Simulation summary

| compound | case | functional | remark | energy barrier for polarization reversal [meV per formula unit] |
|---|---|---|---|---|
| Pca2₁ Hf0.5Zr0.5O2 with 6.25% Y on cation sites, compensated by vacancies on 1.56% of O sites | (111) thin film, in-plane biaxial strain -1%, one Hf15Zr15Y2O63 quasirandom supercell, homogeneous ferroelectric switching along the polar/spacer layer-exchange path | HSE06 on r2SCAN+rVV10 geometries | not checked against measurements | 45.7 |